compound; symmetry; method; result
antiperovskite Lu₃InN; -; r2SCAN; "imaginary part of the dielectric constant due to interband transitions at 0.5 eV 0.00; imaginary part of the dielectric constant due to interband transitions at 0.75 eV 0.00; imaginary part of the dielectric constant due to interband transitions at 1 eV 0.00; imaginary part of the dielectric constant due to interband transitions at 1.25 eV 1.6; imaginary part of the dielectric constant due to interband transitions at 1.5 eV 12; imaginary part of the dielectric constant due to interband transitions at 2 eV 23"
TiRuAs; Pnma, orthorhombic; r2SCAN; "imaginary part of the dielectric constant due to interband transitions at 0.5 eV 26; imaginary part of the dielectric constant due to interband transitions at 0.75 eV 20; imaginary part of the dielectric constant due to interband transitions at 1 eV 35; imaginary part of the dielectric constant due to interband transitions at 1.25 eV 33; imaginary part of the dielectric constant due to interband transitions at 1.5 eV 33; imaginary part of the dielectric constant due to interband transitions at 2 eV 25"
beta-V₄As₃; -; r2SCAN; "imaginary part of the dielectric constant due to interband transitions at 3 eV 13; imaginary part of the dielectric constant due to interband transitions at 5 eV 11"
La₂Pt₅Zn₅; Pmmm, orthorhombic; r2SCAN; "imaginary part of the dielectric constant due to interband transitions at 0.5 eV 105; imaginary part of the dielectric constant due to interband transitions at 0.75 eV 58; imaginary part of the dielectric constant due to interband transitions at 1 eV 31; imaginary part of the dielectric constant due to interband transitions at 1.25 eV 19; imaginary part of the dielectric constant due to interband transitions at 1.5 eV 15; imaginary part of the dielectric constant due to interband transitions at 2 eV 12"